Calculations on H2 adsorbed on AlN(0001), with NH2 on three in four of the top Al atoms and NH3 on the rest, carrying the product of N-H* + Ru(dmpd)2 → N-Ru(dmpd)* + Hdmpd (A = 1.00 nm², P = 10 Pa) with transition-state theory on HSE06-D3(BJ)//r2SCAN+rVV10 (remark: not checked against measurements; the polar slab has an unscreened field; the precursor's own reaction is doubtful; the reference surface relaxed to a lower form) yield a log10 of the equilibrium fractional coverage by the intact molecule at 250 °C, ignoring reactions of -6.6.

With transition-state theory on rev-vdW-DF2//r2SCAN+rVV10, we obtain for the reaction Ru(chd)(CO)3 → Ru(chd)(CO)2* + CO* (Ru(chd)(CO)3 = tricarbonyl(1,3-cyclohexadiene)ruthenium) at a full inhibitor layer of acetic acid (bound by AcOH → C2H3O2* + ½ H2; 6.7 per nm²), less one molecule per cell, on clean (111) facet of Cu (A = 1.48 nm², P = 10 Pa) (remark: not checked against measurements; an unconfirmed saddle; with estimated vibrations) an activation energy of the reaction from the adsorbed state, from the local Arrhenius slope at 250 °C of 1.75 eV, a base-10 logarithm of the unimolecular rate constant from the adsorbed state in s⁻¹ at 250 °C of -4.3, a log kb (base 10, backward reaction, s⁻¹) at 250 °C of 5.5 and a log10 of the gross forward rate per site in s⁻¹ at 250 °C, not corrected for the reverse reaction of -14.1.

Calculations on the reaction Ru(tmm)(CO)3 → Ru(tmm)(CO)2* + CO* (Ru(tmm)(CO)3 = tricarbonyl(trimethylenemethane)ruthenium) at a full inhibitor layer of butanoic acid (bound by nPrCOOH → C4H7O2* + ½ H2; 5.6 per nm²), less one molecule per cell, on TiN (100), bare (A = 1.78 nm², P = 10 Pa) with transition-state theory on r2SCAN+rVV10 (remark: not checked against measurements; a higher saddle may lie on the way; from a constrained structure, not a true saddle; its electronic state is in doubt; with estimated vibrations) yield an activation energy of the reaction from the adsorbed state, from the local Arrhenius slope at 250 °C of 2.36 eV, a log10 of the pre-exponential factor for the reaction from the adsorbed state in s⁻¹ at 250 °C of 11.3, a base-10 logarithm of the unimolecular rate constant from the adsorbed state in s⁻¹ at 250 °C of -11.4 and a log kb (base 10, backward reaction, s⁻¹) at 250 °C of -3.1.

With transition-state theory on optB88-vdW//r2SCAN+rVV10, we obtain for the reaction O-H* + Ru(tmm)(CO)3 → O-Ru(CO)3(tmm·H)* (Ru(tmm)(CO)3 = tricarbonyl(trimethylenemethane)ruthenium) on hydroxyl-covered hexagonal La2O3(0001) (OH coverage 10.0 nm⁻²) (A = 1.20 nm², P = 10 Pa) (remark: r2SCAN+rVV10 missed its lab check on sticking probabilities; includes a rearrangement of the surface; the saddle may be that of another motion; the slab has a lower form; the surface has many forms, and lower ones may exist; with estimated vibrations) a base-10 logarithm of the unimolecular rate constant from the adsorbed state in s⁻¹ at 250 °C of 3.5.